DFT results

Task: estimate the r²SCAN result for a regular Hf-O bond near the interface of orthorhombic HfO2(100) on amorphous SiO2 (0.6 Å into the orthorhombic HfO2 from interface 1, total charge 0, reaction: Hf-O + H2 → Hf-H + H-O) (remark: one path at one site in one model; only H's modes are counted, with one too many at the saddle; not checked against measurements).
Answer: vibrational zero-point term in the forward activation barrier for ¹H 0.079 eV, ZPE correction to the forward barrier (D) 0.056 eV, change in reverse barrier height due to zero-point energy, H case -0.096 eV, zero-point contribution to the barrier of the back reaction with deuterium -0.068 eV, ΔZPE of reaction for H 0.175 eV and reaction-energy shift from zero-point motion for ²H 0.124 eV

Task: estimate the r²SCAN result for a C dangling bond back-bonded to three Si atoms near the interface of SiO2 on the polar faces of 4H-SiC (model 3) (0.7 Å into the 4H-SiC from interface 2, the C face, (000-1), of 4H-SiC against SiO2, total charge 0, reaction: C-H → bare C + H in a nearby bond) (remark: one path at one site in one model; the bonds that change differ from those named; only H's modes are counted; the same calculation in HSE06 missed its lab check).
Answer: vibrational zero-point term in the forward activation barrier for ¹H -0.139 eV, ZPE correction to the forward barrier (D) -0.098 eV, change in reverse barrier height due to zero-point energy, H case -0.128 eV, zero-point contribution to the barrier of the back reaction with deuterium -0.091 eV, ΔZPE of reaction for H -0.010 eV and reaction-energy shift from zero-point motion for ²H -0.007 eV

Q: What does rev-vdW-DF2 give for MoCl4* → MoCl3* + Cl* on Mo(110) precovered with 3.6 C2H5/nm² (1.12 nm² of surface per periodic cell) (remark: further bonds break past the saddle)?
A: The E_ZPE(TS) − E_ZPE(IS) is -0.03 eV.

Q: What does r²SCAN give for a Ge dangling bond (backed by three Ge) near the interface of HfO2 on Ge(001) (0.7 Å into the Ge from interface 2, the lower (001) face of Ge against HfO2, total charge 0, reaction: among the atoms of Ge• + HCl, a step that breaks Ge-Ge, Hf-O and O-H and forms Ge-H and Hf-Cl) (remark: one path at one site in one model; a more direct path may be much lower; the start was held apart, and is no minimum; the end is hardly a minimum; more than one step, with one saddle converged; the products have a lower arrangement; r2SCAN's zero-point terms may not suit the hybrids; only H's modes are counted, with one too many at the saddle; not checked against measurements)?
A: The vibrational zero-point term in the forward activation barrier for ¹H is -0.104 eV, the ZPE correction to the forward barrier (D) is -0.074 eV, the change in reverse barrier height due to zero-point energy, H case is 0.000 eV, the zero-point contribution to the barrier of the back reaction with deuterium is 0.000 eV, the ΔZPE of reaction for H is -0.104 eV and the reaction-energy shift from zero-point motion for ²H is -0.074 eV.

Q: What does r²SCAN give for V_O near the SiO2/Al0.25Ga0.75N interface on the polar faces of Al0.25Ga0.75N (5.9 Å into the amorphous SiO2 from interface 1, the metal face, (0001), of Al0.25Ga0.75N against SiO2, total charge 0, reaction: among the atoms of Si-Si + a free H atom, a step that forms Si-H) (remark: one path at one site in one model; a more direct path may be much lower; the start was held apart, and is no minimum; a doubtful saddle; no saddle lies above both ends; only H's modes are counted; not checked against measurements)?
A: The vibrational zero-point term in the forward activation barrier for ¹H is 0.000 eV, the ZPE correction to the forward barrier (D) is 0.000 eV, the change in reverse barrier height due to zero-point energy, H case is -0.189 eV, the zero-point contribution to the barrier of the back reaction with deuterium is -0.134 eV, the ΔZPE of reaction for H is 0.189 eV and the reaction-energy shift from zero-point motion for ²H is 0.134 eV.

Task: estimate the r²SCAN result for a Si dangling bond (backed by two Si and one O) near the interface of SiO2 on Si(001) under 1.5% biaxial compression (0.7 Å into the Si from interface 2, total charge 0, reaction: Si• + H2 → Si-H + H) (remark: one path at one site in one model; the released atom ends up bonded, not free; only H's modes are counted; the same calculation in HSE06 missed its lab check).
Answer: vibrational zero-point term in the forward activation barrier for ¹H -0.130 eV, ZPE correction to the forward barrier (D) -0.092 eV, change in reverse barrier height due to zero-point energy, H case -0.136 eV, zero-point contribution to the barrier of the back reaction with deuterium -0.096 eV, ΔZPE of reaction for H 0.006 eV and reaction-energy shift from zero-point motion for ²H 0.004 eV

Task: estimate the r²SCAN result for a Si₂Ge-back-bonded Ge dangling bond near the interface of SiO2 with strain-free Si0.5Ge0.5(001) (0.9 Å into the Si0.5Ge0.5 from interface 1, total charge 0, reaction: Ge-H → bare Ge + H in a nearby bond) (remark: one path at one site in one model; the products have a lower arrangement; only H's modes are counted, with one too many at the saddle; the same calculation in HSE06 missed its lab check).
Answer: vibrational zero-point term in the forward activation barrier for ¹H -0.031 eV, ZPE correction to the forward barrier (D) -0.022 eV, change in reverse barrier height due to zero-point energy, H case -0.037 eV, zero-point contribution to the barrier of the back reaction with deuterium -0.026 eV, ΔZPE of reaction for H 0.006 eV and reaction-energy shift from zero-point motion for ²H 0.004 eV

Task: estimate the r²SCAN result for Si dangling bond with two Si and one O back bonds near the Si(001)/HfSiO4 interface (0.6 Å into the Si from interface 2, the lower (001) face of Si against HfSiO4, total charge 0, reaction: Si• + HCl → Si-Cl + H) (remark: one path at one site in one model; the released atom ends up bonded, not free; an end point may not be fully relaxed; a higher saddle may be missing; the path dips below its end; only H's modes are counted; not checked against measurements).
Answer: vibrational zero-point term in the forward activation barrier for ¹H -0.036 eV, ZPE correction to the forward barrier (D) -0.025 eV, change in reverse barrier height due to zero-point energy, H case 0.042 eV, zero-point contribution to the barrier of the back reaction with deuterium 0.030 eV, ΔZPE of reaction for H -0.078 eV and reaction-energy shift from zero-point motion for ²H -0.055 eV